Calculated properties

Task: estimate the PBE result for the scandium cobalt boride ScCo$_{3}$B$_{2}$ (space group P6/mmm, hexagonal) (+1.5% biaxial strain in the (11-20) plane).
Answer: density of states within about 0.2 eV of the Fermi energy 0.593 states/eV per atom, energy difference ΔE with respect to the unstrained lattice 6.299 meV/atom and mean biaxial stress (tension positive) 6.306 GPa